HSE06 on r2SCAN geometries run on amorphous In-Ga oxide (In:Ga = 3:1), O atom (bonded to 2 In and 1 Ga at 1.78 to 2.18 Å), defect-free, quenched sample 2 (remark: such values missed their lab check; a learned potential made the glass) finished: ¹⁷O quadrupolar coupling constant C_Q = 4.90 MHz
r2SCAN on r2SCAN+rVV10 geometries run on adsorbate-free (111) surface of CoSi2 with Si/Co/Si as its top three atomic layers, surface Si atom (bonded to 3 Co and Si, and to O of the adsorbate; 1.3 Å below the adsorbate-free surface's top heavy atom) beside adsorbed atomic O, at a coverage of 0.91/nm² (remark: a bond of the surface opens) finished: ground-state Bader charge of Si = 1.16 e, net Bader charge of the core-ionized silicon atom, core-hole charge included = 0.31 e
ωB97X-D3(BJ) run on gaseous SnOF2⁺, doublet, cation of: difluorooxotin finished: harmonic vibrational frequency of mode 1 of 6 (ascending order) = 126 cm⁻¹, harmonic vibrational frequency of mode 2 of 6 (ascending order) = 153 cm⁻¹, harmonic vibrational frequency of mode 3 of 6 (ascending order) = 154 cm⁻¹, harmonic vibrational frequency of mode 4 of 6 (ascending order) = 671 cm⁻¹, harmonic vibrational frequency of mode 5 of 6 (ascending order) = 744 cm⁻¹, harmonic vibrational frequency of mode 6 of 6 (ascending order) = 755 cm⁻¹
ωB97X-D3(BJ) run on gaseous TeO2F2⁺, doublet, cation of: difluorodioxotellurium finished: θ_O-Te-O = 119 degrees
r2SCAN+rVV10 run on HNMe2 adsorbed on Si(111), with one H on each top Si atom, undissociated, 0.87 molecules/nm² (remark: not checked against measurements) finished: adsorbate binding energy E_b (more negative = stronger binding) = -0.27 eV
r2SCAN+rVV10 run on tetragonal (P42/nmc) Hf0.5Zr0.5O2 with Ba on 3.12% of the cation sites and compensating vacancies on 1.56% of the O sites, clamped to the polar phase's (111) plane at 0% biaxial strain, in its own lowest orientation, one quasi-random Zr16Hf15BaO63 cell (remark: the tetragonal cell is distorted, and is tetragonal only on average) finished: average dynamical charge of Ba, Born (transverse) = 2.80 e, average dynamical charge of Hf, Born (transverse) = 5.26 e, average dynamical charge of Zr, Born (transverse) = 5.39 e, average dynamical charge of O, Born (transverse) = -2.67 e
HSE06 run on monoclinic HfO2 in P21/c, Y on Hf's site, charge 0, spin 1/2, about C1 symmetry, nucleus: O with 3 Hf at 2.05 to 2.16 Å, 2.62 Å from the atom with the most spin (remark: a lower, rearranged state exists) finished: isotropic ¹⁷O hyperfine constant A_iso = -14.8 MHz, ¹⁷O anisotropic HFCC A_aniso (A∥ = A_iso + 2A_aniso) = -14.6 MHz, ¹⁷O quadrupole coupling constant = -1.28 MHz, asymmetry of the EFG tensor = 0.79, atomic spin population (Voronoi partitioning) = 0.085 electrons, site-projected net spin of s character (PAW sphere) = 0.002 electrons
ωB97M-V//ωB97X-D3(BJ) run on gas-phase dissociation ZnEt2(AsH3)⁺ → ZnEt(AsH3)⁺ + C2H5 (remark: not checked against measurements) finished: dissociation energy at 0 K = 0.66 eV
rev-vdW-DF2 run on CCO_ads on ruthenium (0001) finished: q_ads (Bader) = -0.51 e, work function change upon adsorption at one adsorbate per 1.02 nm² = 0.08 eV, maximum harmonic vibrational wavenumber of the adsorbate = 2081 cm⁻¹
LAK on r2SCAN geometries run on amorphous In-Zn oxide (In:Zn = 5:1), In atom (bonded to 5 O at 2.10 to 2.20 Å), defect-free, quenched sample 2 (remark: such values missed their lab check, which had only other elements; a learned potential made the glass) finished: nuclear quadrupole interaction constant C_Q(¹¹⁵In) = 226 MHz
PBEsol on r2SCAN geometries run on Ta2N in P-31m, Mn on Ta's site (remark: not checked against measurements) finished: solution energy of Mn relative to bulk Mn and bulk Ta = 1.74 eV
r2SCAN run on an extra Ca atom in hydrogenated amorphous silicon carbide (SiC:H) with 42% H, charge 0, mean over cells (remark: the glass is a bond-switching model) finished: net magnetic moment (spin) before the hop = 0 Bohr magnetons, shortest interatomic distance to Ca in the initial state of migration = 2.25 angstrom, host strain energy at the start of the migration path = 3.82 eV
LAK on r2SCAN geometries run on amorphous phase of In-Ga-Zn-O with 1:3:2 cation stoichiometry, O atom (bonded to 2 Ga and 1 Zn; 2.74 Å from the defect) at interstitial H (charge -1; as H on metal; nearest metals In at 1.8 Å, Zn at 2.0 Å, In at 2.8 Å, Ga at 2.9 Å and Zn at 3.2 Å) (remark: such values missed their lab check; a learned potential made the glass; usually not the lowest form at this charge) finished: ¹⁷O quadrupolar coupling constant C_Q = -4.79 MHz
r2SCAN run on wurtzite GaN, B_Ga-H_i associate, charge +1, Cs symmetry, atom: the defect's B, with 3 N and 1 H as neighbours finished: on-site force constant along the stiffest axis (all other atoms fixed) = 26.0 eV/Å², second-largest eigenvalue of the single-atom Hessian (all other atoms frozen) = 25.6 eV/Å², lowest eigenvalue of the single-atom Hessian (all other atoms frozen) = 18.2 eV/Å²
RPBE//rev-vdW-DF2 run on MoO2Br(ads) on O-precovered Mo(110) with an O areal density of 10.7 × 10^14 cm⁻², surface cell area 1.12 nm² (remark: the same calculation in rev-vdW-DF2 missed its lab check on clean surfaces; the layer rearranges into a higher form than its reference, and a lower one may exist; the layer has a lower arrangement that the search missed) finished: adsorption energy ΔE_ads (exothermic negative) = -2.21 eV
B2GP-PLYP-D3(BJ)//ωB97X-D3(BJ) run on gas-phase dissociation IrCp(NCMe) → IrCp + MeCN, NCMe: acetonitrile (remark: not checked against measurements) finished: BDE(0 K) = 1.90 eV